Computed values

* As₂Cu₃La₃Mg₃P₄ [Cm]: PBE0 calculated band-gap energy 1.66 eV